Formula	Symmetry	Case	Functional	Surface energy [J/m²]
tetragonal Sr$_2$MnSi$_2$O$_7$(110)	P$\bar{4}$2$_1$m, tetragonal	half a layer of Mn termination above 2 O	r²SCAN+U	1.19
rhombohedral Fe$_7$Co(10$\bar{1}$1)	R$\bar{3}$m, rhombohedral	half a layer of Fe termination above Fe, Fe, Fe and Co	r2SCAN	2.69
orthorhombic magnesium silicon nitride(110)	Pna2$_1$, orthorhombic	MgN termination above Mg	r2SCAN	2.63
monoclinic Ba$_2$InIrO$_6$(100)	C2/m, monoclinic	BaO (out of Ba$_2$InIrO) termination above 2 O, BaInIr (out of Ba$_2$InIrO) and O	r2SCAN	1.02
monoclinic AgGeTaO$_5$(001)	C2/c, monoclinic	half a layer of AgGeO termination above O	r2SCAN	1.20
orthorhombic barium magnesium fluoride(110)	Cmcm, orthorhombic	F termination above Ba	r2SCAN	0.66
RbF·H2O	Pnma	(100) surface, ending in Rb over F	r2SCAN	0.32
triclinic nickel hydrazinium sulfate(010)	P$\bar{1}$, triclinic	H termination above O	r²SCAN+U+rVV10	0.46
pyrite-type platinum diphosphide(100)	Pa$\bar{3}$, cubic	P termination above Pt	r2SCAN	1.63
monoclinic TlTi$_5$Se$_8$(100)	C2/m, monoclinic	Se termination above Ti	r2SCAN	0.67
tetragonal NdMnGeH(001)	P4/nmm, tetragonal	half a layer of H termination above Nd	r2SCAN	1.28
TaSe4	P4/mcc	(100) surface, ending in Se over Se and Ta	r2SCAN	0.05
tetragonal Ba$_7$SnBi$_2$O$_2$(001)	I4/mmm, tetragonal	Ba termination above Bi	r²SCAN+rVV10	0.43
monoclinic K$_2$(OH)Br(100)	P2$_1$/m, monoclinic	O termination above 2 K	r2SCAN	0.22
orthorhombic magnesium metavanadate(100)	Amm2, orthorhombic	half a layer of VO termination above 2 O	r2SCAN	0.57
Sc2Se2S	C2/m	(131) surface, ending in S over Sc4Se4	r2SCAN	0.51